Calculated properties

| compound | system | functional | remark | initial-state ΔBE(O 1s) vs. the O mean in the defect-free film [eV] | O 1s binding energy shift in the initial-state approximation, relative to the same atom without the defect [eV] |
|---|---|---|---|---|---|
| InGaZnO₄ in the amorphous state | O atom (neighbours Ga at 1.84 Å (which has 4 O), Zn at 1.89 Å (2 O), Zn at 1.98 Å (4 O); 3.25 Å from the defect) at an O vacancy holding one H (charge +1; as H on metal; the missing O was bonded to 1 Ga and 2 Zn; nearest metals Zn at 1.8 Å, Zn at 2.6 Å, Ga at 3.5 Å, Zn at 3.6 Å and Zn at 3.6 Å) | DFT-r2SCAN | not checked against measurements; a learned potential made the glass; includes a lasting rearrangement of the glass; without the cell's charged background, about 0.2 eV higher per unit of positive charge; with the core hole its sign may differ | 0.54 | 0.72 |